formula & space group & theory & volume [Å³ per atom] \\
\hline
ZnHgSSe & R3m, No. 160 & PET-OMAD-S+D3(BJ) (machine-learned potential) & 23.0 \\